Simulation summary

Q: What does DFT-r2SCAN give for FeNiB in Ima2, orthorhombic?
A: The magnetization M is 0.9 μB per atom.

Task: estimate the r2SCAN+U result for VOCl₂ (vanadium oxide dichloride) in Ama2, orthorhombic (remark: the magnetic order is undecided).
Answer: magnetization M 0.2 μB per atom

Q: What does DFT-PBE give for CaMgAg in Pnma, orthorhombic?
A: The magnetization M is 0.0 μB per atom.

Task: estimate the r2SCAN+U result for VMoF₅ in C2/c, monoclinic.
Answer: magnetization M 0.0 μB per atom

Q: What does r2SCAN+U give for K3Fe2F7 in I4/mmm?
A: The magnetization M is 0.0 μB per atom.

Q: What does DFT-PBE give for AgMnCrTe₄ in Imma, orthorhombic?
A: The magnetization M is 0.9 μB per atom.

Task: estimate the r2SCAN+U result for Mn₂TiIrO₆ in R3, rhombohedral.
Answer: magnetization M 0.9 μB per atom

Task: estimate the r2SCAN+U result for FeTiNbO₆ in P4₂nm, tetragonal.
Answer: magnetization M 0.0 μB per atom

Q: What does DFT-r2SCAN give for Cu3Au-type ScPt₃?
A: The magnetization M is 0.0 μB per atom.

Task: estimate the r2SCAN0 result for Fr₂KYCl₆ in C2/m, monoclinic.
Answer: magnetization M 0.0 μB per atom

Task: estimate the DFT-r2SCAN result for HfCo₂ in P6₃/mmc, hexagonal.
Answer: magnetization M 0.8 μB per atom

Q: What does DFT-r2SCAN give for antiperovskite Ni₃InC?
A: The magnetization M is 0.0 μB per atom.

Task: estimate the r2SCAN+rVV10 result for Rb2LiScI6 in Fm-3m.
Answer: magnetization M 0.0 μB per atom

Task: estimate the DFT-r2SCAN result for AgBa₂GaO₅ in P4/mmm, tetragonal.
Answer: magnetization M 0.0 μB per atom

Q: What does DFT-r2SCAN give for CaYCo₂O₆ in Imm2, orthorhombic?
A: The magnetization M is 0.1 μB per atom.

Q: What does DFT-PBEsol give for Cs₃TiS₄ in Pmm2, orthorhombic?
A: The magnetization M is 0.0 μB per atom.

Q: What does r2SCAN+U give for AgMnCl₄ in R3̄, rhombohedral?
A: The magnetization M is 0.7 μB per atom.

Task: estimate the DFT-PBE result for Al₃Cr₂O₅(OH)₅ in Cm, monoclinic.
Answer: magnetization M 0.0 μB per atom

Task: estimate the DFT-r2SCAN result for LiMn₂Se₂S in Cc, monoclinic.
Answer: magnetization M 1.5 μB per atom

Q: What does r2SCAN+D4 give for Ag₂Ga₃Cl₁₃ in Cm, monoclinic?
A: The magnetization M is 0.0 μB per atom.

Task: estimate the r2SCAN+rVV10 result for CdAs in I4/mmm, tetragonal.
Answer: magnetization M 0.0 μB per atom

Task: estimate the DFT-r2SCAN result for LiAlSiI3Br5 in P213.
Answer: magnetization M 0.0 μB per atom

Q: What does r2SCAN+rVV10 give for As₂S₃ (arsenious sulfide) in R3c, rhombohedral?
A: The magnetization M is 0.0 μB per atom.

Q: What does DFT-r2SCAN give for SrMgTiO₄ in Cmc2₁, orthorhombic?
A: The magnetization M is 0.0 μB per atom.

Task: estimate the r2SCAN+rVV10 result for BiCrCl₆ in R3, rhombohedral.
Answer: magnetization M 0.0 μB per atom

Task: estimate the HSE06+D3 result for LiSnF₃ in Cmc2₁, orthorhombic.
Answer: magnetization M 0.0 μB per atom

Q: What does DFT-r2SCAN give for ZrTiGa in P6₃/mmc, hexagonal?
A: The magnetization M is 0.0 μB per atom.

Q: What does DFT-r2SCAN give for SrLaCuCoO₅ in P4mm, tetragonal?
A: The magnetization M is 0.0 μB per atom.

Task: estimate the DFT-PBE result for CsGeF₅ in Fmm2, orthorhombic.
Answer: magnetization M 0.0 μB per atom

Q: What does DFT-r2SCAN give for LaFe₂Ni₃ in P6/mmm, hexagonal?
A: The magnetization M is 1.2 μB per atom.

Q: What does DFT-PBE give for Na₅Hg₃ in Pbam, orthorhombic?
A: The magnetization M is 0.0 μB per atom.

Task: estimate the DFT-r2SCAN result for Cr₂VSe₄ in C2/m, monoclinic.
Answer: magnetization M 0.0 μB per atom